According to PBEsol, the (100) surface of TiTaGe2Si2 (space group C2) (4.3 Å film) has a density of states within about 0.2 eV of the Fermi level of 0.491 states/eV per atom.
According to LDA, orthorhombic CoPtSi2(010) surface (space group Pmc21, No. 26) (5.9 Å thick) has a density of states within about 0.2 eV of the Fermi level of 0.464 states/eV per atom.
According to r²SCAN+SOC, orthorhombic ThPd (space group Pnma, No. 62) has a density of states within about 0.2 eV of the Fermi level of 0.823 states/eV per atom.
At the PBEsol level, cubic Li2PdIn(110) surface (space group F-43m, No. 216) (8.9 Å thick) shows a density of states within about 0.2 eV of the Fermi level of 0.481 states/eV per atom.